Computed values

According to PBEsol on rescaled RPBE geometries, interstitial C in Ni (Fm-3m) (ferromagnetic, under 1 bar each of CH4 and H2, if no compound forms) (remark: the same calculation in RPBE missed its lab check on heats of solution) has a log10 of the equilibrium concentration of dissolved C in atoms per host atom at 100 °C of -15.1 and a log10 of the equilibrium concentration of dissolved C in atoms per host atom at 400 °C of -6.1.
According to PBEsol on rescaled RPBE geometries, a C interstitial defect in iron (Fe) (Im-3m) (ferromagnetic, under 1 bar each of CH4 and H2, if no compound forms) (remark: the same calculation in RPBE missed its lab check on heats of solution) has a log10 of the equilibrium concentration of dissolved C in atoms per host atom at 100 °C of -17.6, a log10 of the equilibrium concentration of dissolved C in atoms per host atom at 400 °C of -7.2 and a log10 of the equilibrium concentration of dissolved C in atoms per host atom at 800 °C of -2.2.
At the r2SCAN+rVV10 on rescaled r2SCAN geometries level, a C interstitial defect in purple plague (AuAl$_2$) (Fm-3m) (under 1 bar each of CH4 and H2, if no compound forms) (remark: not checked against measurements) shows a log10 of the equilibrium concentration of dissolved C in atoms per host atom at 100 °C of -48.7, a log10 of the equilibrium concentration of dissolved C in atoms per host atom at 400 °C of -24.5 and a log10 of the equilibrium concentration of dissolved C in atoms per host atom at 800 °C of -13.0.
According to RPBE on rescaled r2SCAN geometries, a C interstitial defect in nickel monoaluminide (NiAl) (Pm-3m) (under 1 bar each of CH4 and H2, if no compound forms) (remark: not checked against measurements) has a log10 of the equilibrium concentration of dissolved C in atoms per host atom at 100 °C of -47.5, a log10 of the equilibrium concentration of dissolved C in atoms per host atom at 400 °C of -23.8 and a log10 of the equilibrium concentration of dissolved C in atoms per host atom at 800 °C of -12.6.
At the PBEsol on rescaled r2SCAN geometries level, interstitial C in RuSi (Pm-3m) (under 1 bar each of CH4 and H2, if no compound forms) (remark: not checked against measurements) shows a log10 of the equilibrium concentration of dissolved C in atoms per host atom at 100 °C of -53.7, a log10 of the equilibrium concentration of dissolved C in atoms per host atom at 400 °C of -27.5 and a log10 of the equilibrium concentration of dissolved C in atoms per host atom at 800 °C of -15.1.
According to DFT (r2SCAN), interstitial C in Pd (Fm-3m) (under 1 bar each of CH4 and H2, if no compound forms) (remark: this method missed its lab check on heats of solution; run without spin, though r2SCAN would give the crystal moments) has a log10 of the equilibrium concentration of dissolved C in atoms per host atom at 100 °C of -12.6 and a log10 of the equilibrium concentration of dissolved C in atoms per host atom at 400 °C of -4.6.
At the DFT (r2SCAN) level, a C interstitial defect in OsAl (Pm-3m) (under 1 bar each of CH4 and H2, if no compound forms) (remark: not checked against measurements) shows a log10 of the equilibrium concentration of dissolved C in atoms per host atom at 100 °C of -28.8, a log10 of the equilibrium concentration of dissolved C in atoms per host atom at 400 °C of -13.6 and a log10 of the equilibrium concentration of dissolved C in atoms per host atom at 800 °C of -6.3.
At the RPBE on rescaled r2SCAN geometries level, a C interstitial defect in vanadium (V) (Im-3m) (under 1 bar each of CH4 and H2, if no compound forms) (remark: the same calculation in r2SCAN missed its lab check on heats of solution; run without spin, though r2SCAN would give the crystal moments; beyond the dilute limit, so only a formal value) shows a log10 of the equilibrium concentration of dissolved C in atoms per host atom at 100 °C of 4.9, a log10 of the equilibrium concentration of dissolved C in atoms per host atom at 400 °C of 5.2 and a log10 of the equilibrium concentration of dissolved C in atoms per host atom at 800 °C of 5.6.
According to DFT (r2SCAN), C trapped at a vacancy in Ir (Fm-3m) (vacancies in equilibrium, under 1 bar each of CH4 and H2, if no compound forms) (remark: not checked against measurements) has a log10 of the equilibrium concentration of dissolved C in atoms per host atom at 100 °C of -51.0, a log10 of the equilibrium concentration of dissolved C in atoms per host atom at 400 °C of -25.6 and a log10 of the equilibrium concentration of dissolved C in atoms per host atom at 800 °C of -13.6.
According to PBEsol on rescaled r2SCAN geometries, the bound vacancy–carbon pair in platinum (Pt) (Fm-3m) (vacancies in equilibrium, under 1 bar each of CH4 and H2, if no compound forms) (remark: not checked against measurements; run without spin, though r2SCAN would give the crystal moments) has a log10 of the equilibrium concentration of dissolved C in atoms per host atom at 100 °C of -37.8, a log10 of the equilibrium concentration of dissolved C in atoms per host atom at 400 °C of -18.3 and a log10 of the equilibrium concentration of dissolved C in atoms per host atom at 800 °C of -9.0.
At the RPBE on rescaled r2SCAN geometries level, a C interstitial defect in tantalum nitride (TaN) (P-6m2) (C takes a site of N and pushes that atom out, under 1 bar each of CH4 and H2, if no compound forms) (remark: not checked against measurements) shows a log10 of the equilibrium concentration of dissolved C in atoms per host atom at 100 °C of -81.9, a log10 of the equilibrium concentration of dissolved C in atoms per host atom at 400 °C of -42.9 and a log10 of the equilibrium concentration of dissolved C in atoms per host atom at 800 °C of -24.5.
According to r2SCAN+rVV10 on rescaled r2SCAN geometries, interstitial C in Mo (Im-3m) (under 1 bar each of CH4 and H2, if no compound forms) (remark: the same calculation in r2SCAN missed its lab check on heats of solution) has a log10 of the equilibrium concentration of dissolved C in atoms per host atom at 100 °C of -25.2, a log10 of the equilibrium concentration of dissolved C in atoms per host atom at 400 °C of -11.5 and a log10 of the equilibrium concentration of dissolved C in atoms per host atom at 800 °C of -4.8.
At the DFT (r2SCAN) level, a C interstitial defect in dinickel silicide (Ni$_2$Si) (Pnma) (under 1 bar each of CH4 and H2, if no compound forms) (remark: not checked against measurements) shows a log10 of the equilibrium concentration of dissolved C in atoms per host atom at 100 °C of -46.2, a log10 of the equilibrium concentration of dissolved C in atoms per host atom at 400 °C of -23.5 and a log10 of the equilibrium concentration of dissolved C in atoms per host atom at 800 °C of -12.8.
At the RPBE on rescaled r2SCAN geometries level, the bound vacancy–carbon pair in tantalum (Ta) (Im-3m) (vacancies in equilibrium, under 1 bar each of CH4 and H2, if no compound forms) (remark: not checked against measurements) shows a log10 of the equilibrium concentration of dissolved C in atoms per host atom at 100 °C of -26.7, a log10 of the equilibrium concentration of dissolved C in atoms per host atom at 400 °C of -11.9 and a log10 of the equilibrium concentration of dissolved C in atoms per host atom at 800 °C of -4.8.
At the DFT (r2SCAN) level, interstitial C in Rh (Fm-3m) (under 1 bar each of CH4 and H2, if no compound forms) (remark: this method missed its lab check on heats of solution) shows a log10 of the equilibrium concentration of dissolved C in atoms per host atom at 100 °C of -20.8, a log10 of the equilibrium concentration of dissolved C in atoms per host atom at 400 °C of -9.2 and a log10 of the equilibrium concentration of dissolved C in atoms per host atom at 800 °C of -3.6.
According to DFT (r2SCAN), the bound vacancy–carbon pair in ruthenium (Ru) (P6$_3$/mmc) (vacancies in equilibrium, under 1 bar each of CH4 and H2, if no compound forms) (remark: not checked against measurements) has a log10 of the equilibrium concentration of dissolved C in atoms per host atom at 100 °C of -53.7, a log10 of the equilibrium concentration of dissolved C in atoms per host atom at 400 °C of -27.1 and a log10 of the equilibrium concentration of dissolved C in atoms per host atom at 800 °C of -14.4.
At the DFT (r2SCAN) level, a C interstitial defect in trinickel aluminide (Ni$_3$Al) (Pm-3m) (under 1 bar each of CH4 and H2, if no compound forms) (remark: not checked against measurements; run without spin, though r2SCAN would give the crystal moments) shows a log10 of the equilibrium concentration of dissolved C in atoms per host atom at 100 °C of -3.4.